Y9Sc2InN12 [C2/m], neutral Sc-on-Y antisite (site 3 of 4), 24-atom cell by HSE06 -> calculated largest energy gap near the Fermi level 1.468 eV, calculated occupied-unoccupied gap 1.468 eV
wurtzite InSb (11-20) surface, film 9.4 angstroms in thickness by PBE -> calculated smallest direct gap 0.978 eV; vs measured: bulk InSb (sphalerite, F-43m): band gap 0.17 eV (300 K, direct)